r²SCAN run on Sr3Pt2Ge4 in C2/m, no. 12 finished: K0 = 66 GPa
r²SCAN run on V6AlGe in Pm-3 finished: K0 = 184 GPa
r²SCAN run on La3Ti2N6 in I4/mmm, no. 139 finished: K0 = 163 GPa
r²SCAN run on Zn4Ta2O9 in P-1 finished: K0 = 137 GPa
r²SCAN run on MoCoIr2 in Cmcm, no. 63 finished: K0 = 303 GPa
r²SCAN run on shandite-type Rh3Pb2Se2 finished: K0 = 89 GPa
r²SCAN run on Ag5Al7 in Pmm2, no. 25 finished: K0 = 100 GPa
r²SCAN run on SrYAl4 in F-43m, no. 216 finished: K0 = 67 GPa
r2SCAN+rVV10 run on Ba5P5I3 in C2/m, no. 12 finished: K0 = 31 GPa
r²SCAN run on MgAuO2 in P-1 finished: K0 = 135 GPa
r²SCAN run on La2PtGe3 in Pmm2, no. 25 finished: K0 = 89 GPa
r²SCAN run on HfNb(PO4)3 in R3c, no. 161 finished: K0 = 98 GPa
r²SCAN run on CrNi2Cu in P4/mmm, no. 123 finished: K0 = 179 GPa
r²SCAN run on Y2O2(CN2) in P63/mmc finished: K0 = 130 GPa
r²SCAN run on MnIr3Zn2 in Cmmm finished: K0 = 233 GPa
r2SCAN+rVV10 run on AgSbSe3 in C2/m, no. 12 finished: K0 = 37 GPa
r2SCAN+rVV10 run on cesium tetrachloroaluminate in Pnma, no. 62 finished: K0 = 14 GPa
r²SCAN run on Sr2CaMg9 in R-3m, no. 166 finished: K0 = 30 GPa
r²SCAN run on Au2SbP2 in C2/m, no. 12 finished: K0 = 83 GPa
r²SCAN run on BaZrV2O8 in C2/m, no. 12 finished: K0 = 49 GPa
r²SCAN run on Ir3Cu2 in R-3m, no. 166 finished: K0 = 278 GPa
r²SCAN run on Y3SiSe2 in Immm, no. 71 finished: K0 = 76 GPa
r²SCAN run on Mo2Cr3Fe in R-3m, no. 166 finished: K0 = 247 GPa
r²SCAN run on Au4In in C2/m, no. 12 finished: K0 = 133 GPa